Simulation summary

RPBE//rev-vdW-DF2 gives CHCHCHCO* → CCHCHCO* + H* on Rh(111) an energy barrier for the surface reaction from the adsorbed initial state of 0.33 eV.

rev-vdW-DF2 predicts that the dissociation of adsorbed Ni(PF₃) into adsorbed Ni and adsorbed PF₃ on the mixed Al/Ni-terminated NiAl(110) surface (remark: this method missed its lab check; an earlier saddle may be higher; the saddle is mainly another motion than the bond's breaking) has an energy barrier for the surface reaction from the adsorbed initial state of 0.79 eV.

rev-vdW-DF2 predicts that CHOH* → COH* + H* on Ru(101̄1) (remark: this method missed its lab check) has an energy barrier for the surface reaction from the adsorbed initial state of 0.06 eV.

rev-vdW-DF2 gives the reaction SiBr(CH3)3* → Si(CH3)3* + Br* on Mo(110) (remark: this method missed its lab check) an energy barrier for the surface reaction from the adsorbed initial state of 0.26 eV and an Ea,app (from the gas-phase reactant) of -0.57 eV.

r²SCAN+rVV10//rev-vdW-DF2 predicts that the surface reaction SiHCl₃_ads → SiCl₃_ads + H_ads on tetragonal MoSi₂(110) terminated by both Mo and Si atoms (remark: the same calculation in rev-vdW-DF2 missed its lab check; the saddle is mainly another motion than the bond's breaking) has an energy barrier for the surface reaction from the adsorbed initial state of 0.23 eV and an Ea,app (from the gas-phase reactant) of -1.59 eV.

RPBE//rev-vdW-DF2 predicts that the surface dissociation step AlH₃* + * → AlH₂* + H* on Al/Sc-terminated Al₃Sc(111) (remark: the top lies below the separated reactants or products) has an energy barrier for the surface reaction from the adsorbed initial state of -0.01 eV and an Ea,app (from the gas-phase reactant) of -1.43 eV.

RPBE//rev-vdW-DF2 gives the reaction Ti(CH3CH(CH3)O)* → Ti(CH3C(CH3)O)* + H* on Si-terminated C54-TiSi2(111) (remark: the barrier may be too low, as DFT didn't follow the whole path; the saddle is mainly another motion than the bond's breaking) an energy barrier for the surface reaction from the adsorbed initial state of 1.38 eV.

r²SCAN+rVV10//rev-vdW-DF2 predicts that Al(CH₃CH(CH₂)CH₃)I* decomposition to Al(CH₃CH(CH₂)CH₃)* + I* on the aluminum-terminated (110) surface of Al₃Ti (remark: the same calculation in rev-vdW-DF2 missed its lab check; the top lies below the separated reactants or products) has an energy barrier for the surface reaction from the adsorbed initial state of 0.10 eV.

RPBE//rev-vdW-DF2 predicts that *NH₃ → *NH₂ + *H on Ir(111) predosed with fluorine to 7.8 atoms nm⁻² (slab cell with a surface area of 1.03 nm²) has an energy barrier for the surface reaction from the adsorbed initial state of 2.16 eV, an ETS − E(separately adsorbed products) of 0.87 eV and a coverage-induced shift of the transition-state energy from its clean-surface value, both relative to the gas phase of -0.46 eV.

RPBE//rev-vdW-DF2 gives the reaction CHCHCHCHCHCHCC* → CHCHCHCC* + CHCHCH* on Cu(111) an energy barrier for the surface reaction from the adsorbed initial state of 1.29 eV.

r²SCAN+rVV10//rev-vdW-DF2 predicts that the reaction Mo(N(CH3)2)2(NH2)* → Mo(N(CH3)2)2(NH)* + H* on Mo/N-terminated β-Mo2N(001) (remark: the same calculation in rev-vdW-DF2 missed its lab check) has an energy barrier for the surface reaction from the adsorbed initial state of 1.18 eV.

rev-vdW-DF2 predicts that the reaction Al(CH3CH(CH2)CH3)(Cp)* → Al(Cp)* + CH3CH(CH2)CH3* on Al-terminated θ-CuAl2(001) (remark: this method missed its lab check; a bond is so stretched that an adsorbate may be little more than its pieces; the path may not begin at the reactant's pose) has an energy barrier for the surface reaction from the adsorbed initial state of 0.41 eV.

r²SCAN+rVV10//rev-vdW-DF2 gives CH₄* → CH₃* + H* on W(110) (remark: the same calculation in rev-vdW-DF2 missed its lab check) an energy barrier for the surface reaction from the adsorbed initial state of 0.67 eV and an Ea,app (from the gas-phase reactant) of 0.52 eV.

rev-vdW-DF2 predicts that SiClI₃* → SiI₃* + Cl* on the Si-terminated CoSi₂(111) surface (remark: this method missed its lab check) has an energy barrier for the surface reaction from the adsorbed initial state of 0.86 eV and an Ea,app (from the gas-phase reactant) of 0.16 eV.

RPBE//rev-vdW-DF2 predicts that the reaction Ta(HN(CH3)2)(N(CH3)2)4N* → Ta(N(CH3)2)4N* + HN(CH3)2* on N-terminated ε-TaN(10-11) has an energy barrier for the surface reaction from the adsorbed initial state of 0.33 eV.

rev-vdW-DF2 predicts that the surface dissociation step HN(CH₃)₂* + * → N(CH₃)₂* + H* on Al/Rh-terminated RhAl(110) (remark: this method missed its lab check) has an energy barrier for the surface reaction from the adsorbed initial state of 0.99 eV and an Ea,app (from the gas-phase reactant) of -0.12 eV.

r²SCAN+rVV10//rev-vdW-DF2 gives scission of chemisorbed SiHCH₃ into adsorbed SiCH₃ and adsorbed H on CsCl-type RuSi(110) with Ru/Si termination (remark: the same calculation in rev-vdW-DF2 missed its lab check) an energy barrier for the surface reaction from the adsorbed initial state of 0.45 eV.